r2SCAN+rVV10 gives WI4F2 [I4/m, No. 87] a density of 5.84 g/cm³, a cohesive energy of 3.30 eV/atom and a states at Fermi level of 0.07 per eV per atom.

r2SCAN+rVV10 predicts that LaCuMgSe3 [Cmcm, No. 63] has a formation energy of -1.5 eV per atom.

r2SCAN predicts that Nb5Si3B [P63/mcm, No. 193] has a net magnetic moment of 0.0 μB per atom.

PBEsol gives LiOsBe3Si [R3m] a formation energy of -0.3 eV per atom.

r2SCAN gives SrPt3As [P4mm, No. 99] a density of 12.80 g/cm³ and a states at Fermi level of 0.64 per eV per atom.

DD-r2SCANH with spin-orbit coupling predicts that Ba2LaGaO5 [Ama2] has a calculated band gap of 6.3 eV.

r2SCAN predicts that cubic PbMoO3 has a share of sunlight that a flat surface absorbs of 60 % and a transmittance of daylight through a film 200 nm thick of 0.0 %.

r2SCAN predicts that Ir2FeAl [Fm-3m, No. 225] has a largest atomic moment of 3.42 μB, a magnetisation of 0.98 T, a size of the spin polarisation at Fermi level of 72 % and a lead of parallel spins over the best other order of 30 meV per magnetic atom.

r2SCAN gives LaAuSn [P63mc] a volume of 26 Å³ per atom.

r2SCAN gives KSnAs3O6 [R3] a mean mass of the heavier carrier of 6.37 mₑ and a ratio of the heavier carrier's mean mass to the lighter one's of 5.21.

r2SCAN+rVV10 predicts that AlO(OH) [Cmc21] has a net magnetic moment of 0.0 μB per atom.

r2SCAN predicts that Hg3As2O6 [P312] has a volume of 15 Å³ per atom.

PBE predicts that ScMgCu4 [F-43m, No. 216] (wavelength: 633, thickness: 10) has a chroma C* of 7, a share of sunlight that a flat surface absorbs of 32 %, a transmittance of daylight through a film 10 nm thick of 28 %, a width of the hyperbolic range of photon energy of 0.00 eV, a contrast of the reflectance between polarisations at 633 nm of 0 points and a mean absorption of a small sphere in water from 400 to 700 nm of 18.4 μm² per μm³.

r2SCAN+rVV10 predicts that Na3AuS2 [R-3c, No. 167] has a calculated least direct gap of 3.34 eV.

r2SCAN predicts that Mg2In [Pnma, No. 62] has a share of sunlight that a flat surface absorbs of 15 %, a plasmonic quality −ε1/ε2 at 250 nm of 4.85, a reflectance at 250 nm of 86 %, a transmittance of daylight through a film 10 nm thick of 17 % and a contrast of the reflectance between polarisations at 250 nm of 1 points.

PBE gives BaPdIn [P213] a formation energy of -0.6 eV per atom.